First-principles data

formula	symmetry	method	result
Rh14NiMg	P4/mmm	DFT-r2SCAN	nearest neighbours (Rh–Rh) 2.65 Å; nearest neighbours (Mg–Rh) 2.68 Å; nearest neighbours (Ni–Rh) 2.68 Å
CoNiGe4	R-3m	DFT-r2SCAN	nearest neighbours (Co–Ge) 2.41 Å; nearest neighbours (Ni–Ge) 2.45 Å